First-principles data

hybrid DFT (HSE06) predicts that the (C_Al + Hf_Al) complex in alpha-alumina (charge +1, spin 1/2, about C3 symmetry, nucleus: Al with 6 O at 1.82 to 2.14 Å, 3.19 Å from the atom with the most spin, mean of 3 alike) (remark: this charge is never the stable one; the isotropic part lacks core polarization) has a ²⁷Al isotropic hyperfine coupling constant of 12.2 MHz and a ²⁷Al anisotropic hyperfine constant b (A∥ = a + 2b) of 1.37 MHz.
PBEsol on HSE06 geometries gives the (Ge_Al + Li_Al) complex in AlN (aluminum nitride) (charge +1, spin 1, about C1 symmetry, nucleus: Al with 4 N at 1.87 to 1.90 Å, 4.62 Å from the atom with the most spin) (remark: the ground state is unsure; the isotropic part lacks core polarization) a ²⁷Al isotropic hyperfine coupling constant of -9.37 MHz and a ²⁷Al anisotropic hyperfine constant b (A∥ = a + 2b) of 0.40 MHz.